Ca4Sn2S3O5 (space group Pm), +1% biaxial strain in the (001) plane | HSE06 | longest center-to-vertex distance in the Ca coordination polyhedron: 2.812 Å | perpendicular strain ε⊥ along the (001) normal: -0.753 %